Calculated properties

Formula; Case; Theory; Remark; Result
gas-phase dissociative electron attachment e⁻ + SnCl2(NHMe2) → SnCl(NHMe2) + Cl⁻; -; ωB97M-V//ωB97X-D3(BJ); not checked against measurements; thermochemical reaction threshold ΔE(0 K) 0.61 eV
polar orthorhombic (Pca21) HfO2 with In on 12.5% of the cation sites and Nb on 12.5% of the cation sites; stress-free, one quasi-random Hf24In4Nb4O64 cell, uniform polarization reversal through the tetragonal structure; r2SCAN+rVV10; the tetragonal structure is no minimum here, so the path may pass by others; "mean anion–cation relative displacement 0.568 Å; effective charge of an anion over its travel -1.96 e"